compound, symmetry, system, theory, remark, result, experimental value
NiSi, Pnma, "(100) surface, MnP-type structure, axes b < a < c, 15.3 Å slab, relaxed in the 1×1 cell, cut between atomic planes 0.73 Å apart, with Si outermost on both sides", r2SCAN, may depend on the slab's thickness, E_vac − E_F 4.93 eV, NiSi (Pnma): work function = 4.7 eV
Mo, "Im-3m, #229", "cleavage along a (100) plane doped with Ca at Mo sites, calcium sheet concentration 2.52/nm², equivalent to 1 in every 4 primitive planar cells, neutral supercell, split at an interlayer distance of 1.58 Å and then relaxed, Ca on the exposed face", r2SCAN, r2SCAN probably overstates the clean faces' magnetism, E_vac − E_F (of the face with Ca) 3.16 eV, -
Ni, Fm-3m, "(465) surface, unreconstructed, vicinal to (111)", r2SCAN+rVV10 on rescaled PBEsol geometries, not checked against measurements, E_vac − E_F 4.74 eV, "Ni (fcc, Fm-3m): work function = 5.15 eV"
PbSe (1 1 1) surface, "Fm-3m, #225", "17.8 Å slab model cleaved between layers separated by 1.78 Å to expose selenium and lead on opposite faces, atomic positions optimized in the 1×1 cell", r2SCAN, may depend on the slab's thickness, E_vac − E_F (on the side cut with Se outermost) 6.21 eV; E_vac − E_F (on the side cut with Pb outermost) 3.00 eV, -
NiSi2 (3 7 5) surface, -, "structure: fluorite (C1), reconstruction: none, vicinal to: (111), terrace termination: full Si-Ni-Si layer, edge termination: lowest in PBEsol energy at mid-range μ, least coordinated atom: Si (CN 5), Si surplus over bulk and terraces: 1 per period", RPBE on rescaled PBEsol geometries, not checked against measurements, E_vac − E_F 4.62 eV, -
Hf, P63/mmc, "(11-20) surface, 16.0 Å slab, relaxed in the 1×1 cell, cut between atomic planes 1.60 Å apart", r2SCAN, r2SCAN probably overstates the clean faces' magnetism, E_vac − E_F 3.09 eV, Hf (Im-3m): work function = 3.53 eV (above the allotropic transition point)
MoSi2, I4/mmm, "cleavage through a sheet of In on Si sites in the (001) plane, C11b structure, 2.44 In per nm² or 1 per 4 primitive cells of the plane, neutral cell, cut between atomic planes 1.33 Å apart, with Si outermost on both sides, with In on the relaxed surface after cleaving", r2SCAN, -, E_vac − E_F (of the face with In) 4.58 eV, -
Ga2O3, "C2/m, #12", "decohesion at a (100) layer of interstitial hydrogen atoms, β-Ga2O3-type structure, b < c < a, β = 104°, 5.64 H/nm² (1 per primitive surface cell), charge-neutral cell, cleaved between atomic planes 1.83 Å apart, O-terminated on both faces, H on the relaxed cleaved surfaces", r2SCAN, -, E_vac − E_F (of the face with H) 2.82 eV, -
HfSi2 (1 1 0) surface, "Cmcm, #63", "C49 structure, axes c < a < b, 17.7 Å slab, relaxed in the 1×1 cell, cut between atomic planes 0.70 Å apart, with Si outermost on both sides", r2SCAN, "r2SCAN probably overstates the clean faces' magnetism; may depend on the slab's thickness; the slab may have begun to change phase, so it may depend on the thickness", E_vac − E_F (the lower of its 2 distinct values) 4.34 eV; E_vac − E_F (the higher of its 2 distinct values) 5.15 eV, -
Cu, "Fm-3m, #225", "decohesion at a (111) layer of interstitial hydrogen atoms, hydrogen sheet concentration 2.01/nm², equivalent to 1 in every 9 primitive planar cells, neutral supercell, split at an interlayer distance of 2.06 Å and then relaxed, H on the exposed face", r2SCAN, -, E_vac − E_F (of the face with H) 4.84 eV, -